Computed values

ordered GaP0.25As0.25Sb0.5 (space group Pmm2, orthorhombic) by HSE06 hybrid DFT → calculated minimum vertical band gap 0.695 eV